Computed values

TiP in P6$_{3}$/mmc / r2SCAN+SOC / computed energy gap: 0.00 eV
Mo$_{2}$N in P4$_{2}$/mnm / r2SCAN+SOC / computed energy gap: 0.00 eV [measured: Mo2N (phase not stated): band gap = 0 eV (a metal, no gap)]